DFT results

According to MACE-MPA-0 (machine-learned potential), Ni7AuIn4 in P-6m2 has a second-order elastic constant C11 of 125.3 GPa, a second-order elastic constant C12 of 225.5 GPa, a second-order elastic constant C13 of 50.91 GPa, a second-order elastic constant C33 of 237.8 GPa and a second-order elastic constant C44 of 10.81 GPa.

At the SevenNet-0 (machine-learned potential) level, CuSbF4 in R-3m shows a second-order elastic constant C11 of 126.7 GPa, a second-order elastic constant C12 of 85.80 GPa, a second-order elastic constant C13 of 59.70 GPa, a second-order elastic constant C33 of 101.8 GPa and a second-order elastic constant C44 of 2.68 GPa.